At the r²SCAN+rVV10 level, As1 Ba2 O3 Ru1 Sc1 [P4/nmm, tetragonal] shows a crystal density of 6.34 g cm⁻³, an E_hull (compound itself excluded from the hull) of -47 meV atom⁻¹, a cohesive energy per atom of 6.00 eV/atom and an electronic DOS g(E_F) of 0.09 per eV per atom.
According to r2SCAN, lead hafnate [R3̄, rhombohedral] has a crystal density of 8.27 g cm⁻³, an E_hull (compound itself excluded from the hull) of 56 meV atom⁻¹ and a cohesive energy per atom of 6.26 eV/atom.
At the r²SCAN+D4 level, Sb1 Se1 Te1 [P1̄, triclinic] shows a crystal density of 5.88 g cm⁻³.
According to r2SCAN, Ga1 Mg15 Te16 [C2/m, monoclinic] has a crystal density of 3.78 g cm⁻³, an E_hull (compound itself excluded from the hull) of 39 meV atom⁻¹ and a cohesive energy per atom of 3.01 eV/atom.